DFT results

LDA run on FeAlSn (space group I4mm) finished: DOS within ~0.2 eV of EF = 0.396 states/eV per atom, Fermi velocity averaged over the Fermi surface = 3.492 10⁵ m/s, spin polarisation near the Fermi level = -3.06 %, maximum site-projected spin moment = 1.006 μ_B, E_MCA (positive: easy axis, negative: easy plane) = 0.017 meV atom⁻¹, MCA energy density (+ easy axis, − easy plane) = 0.187 MJ/m³